Calculated properties

bare W(110), tetrakis(dimethylamido)hafnium adsorbed on a full inhibitor layer of diethyl disulfide (bound by Et2S2 → 2 C2H5S*; 2.7 per nm²), less one molecule per cell,, 1.48 nm² cell by r²SCAN+rVV10 → shortest H–W distance between the molecule and the surface (H in the molecule, W in the surface) 2.95 Å, precursor Hf height relative to the top of the undisturbed layer (highest heavy atom) 2.0 Å, Q_Bader(adsorbate) -0.04 e